First-principles data

Cs2O8IBr in I-4m2, ε_biax = +1.5% in the (001) plane, all other strains zero | DD-RSH-CAM | theoretical band gap: 8.25 eV
Ti-Cu-Ag compound Ti2CuAg3 in P-6m2, biaxially strained by -0.75% in the (11-20) plane | EAM (force field) | volume per atom: 16.9 Å3/atom
Y8Si5C in I-4, +1.2% biaxial strain in the (001) plane | DFT-r2SCAN | softest optical mode frequency at q = 0 (negative if unstable): 40.39 cm^-1
TlRbSiSe3 in P1 | DFT-PBEsol | formation enthalpy: -0.70 eV per atom
calcium lead bromide (CaPb2Br6) in C2/m | r2SCAN+rVV10 | formation enthalpy: -1.67 eV per atom
Sc3Sb2Te in P-3m1 | DFT-PBEsol | mean density of states in a window of roughly ±0.2 eV centred on EF: 0.376 states/eV per atom | VRH shear modulus G: 40.15 GPa | Young's modulus E in the Hill approximation: 101.2 GPa | C11: 121.0 GPa | C12: 37.33 GPa | C13: 52.77 GPa
Pd-In compound PdIn in R-3m | CHGNet 0.3.0 (machine-learned potential) | relative energy vs. the P213 polymorph: 24.02 meV/atom
Ga4P2AsSb in I-4 | DFT-PBEsol | formation enthalpy: -0.28 eV per atom
tantalum titanium vanadium nitride (Ta3TiV2N6) in P-6 | DFT-r2SCAN | theoretical density: 10.29 g/cc | mean nearest-neighbor separation: 2.039 Å | cell length a: 5.082 Å | lattice constant c: 5.602 Å | mean bond length between the Ti site and its 6 nearest neighbours: 2.113 Å
PtN2O2 in R-3m, at 3 GPa | DFT-HSE06 | theoretical Eg^dir: 4.026 eV
TlCu2NbS4 in Ama2 | DFT-PBEsol (remark: doubtful) | average electron effective mass: 1.08 mₑ
NbO in R-3m, on the lattice of VO | vdW-DF2 | mean density of states in a window of roughly ±0.2 eV centred on EF: 0.423 states/eV per atom | average band velocity magnitude at EF: 7.981 10⁵ m/s
Pb4Hg2Se2TeS3 in C2 | DFT-PBEsol (remark: doubtful: the gap is so narrow that the bands may be inverted) | harmonic mean of the directional hole effective masses: 0.599 mₑ
Hf-Ti-Mo compound HfTi2Mo in Immm | LAK (remark: doubtful: it includes the strain energy of another functional's geometry) | formation enthalpy: -0.02 eV per atom
Rb2Sb2STe2Se in P1 | DFT-PBEsol | theoretical band gap: 1.11 eV
potassium rubidium palladium oxide (KRb3Pd2O4) in Cm | r2SCAN+D3(BJ) (remark: doubtful: it includes the strain energy of another functional's geometry) | formation enthalpy: -1.18 eV per atom
copper oxide (Cu3O) in P-31m | AM05 | volume per atom: 10.6 Å3/atom
Al-Cu compound AlCu in P6/mmm, under uniaxial strain of +1.2% in the [1-100] direction | TM | theoretical band gap: 0.00 eV [experiment: unstrained AlCu (C2/m): band gap = 0 eV (metallic, no gap)]
indium titanium oxide (In2Ti2O7) in C2/m | DFT-r2SCAN | volume per atom: 13.7 Å3/atom
NiP2O6 in C2/m, on the lattice of NiV2O6 | vdW-DF | magnetization M: 0.22 Bohr magnetons per atom
tin germanide (Sn3Ge) in C2/m | DFT-r2SCAN | theoretical density: 5.552 g/cc | mean nearest-neighbor separation: 2.682 Å | cell length a: 16.64 Å | cell parameter along the b axis: 4.477 Å | lattice constant c: 7.759 Å | β (conventional cell): 117.5 deg
lead mercury sulfide (PbHgS2) in C2/m | r2SCAN+rVV10 | volume per atom: 23.3 Å3/atom
Si3GeSn2 in I-4m2, biaxially strained by +2% in the (001) plane | TASK | theoretical band gap: 0.56 eV
tin selenide (Sn2Se5) in C2/m | DFT-HSE06 (remark: without LO-TO splitting) | maximum zone-center phonon frequency (no LO-TO splitting): 236 cm^-1